We ran LAK ΔSCF on r2SCAN geometries on an added O atom (bonded to 2 Ti at 1.99 to 2.00 Å and 2 Zr at 2.20 to 2.67 Å; 1.9 Å into the amorphous ZrO2 from the electrode's outer plane) at interstitial O (1.9 Å into the amorphous ZrO2 from the electrode's outer plane) in a stack of amorphous ZrO2 between TiN(001) electrodes with 5.2 more O per nm² (remark: atoms' shifts narrowly missed their lab check; one small model of the interface; includes a wider rearrangement of the stack; the oxide's binding energies are probably too high) and found that its O 1s binding energy relative to the Fermi level, calibrated to one measured line is 529.59 eV.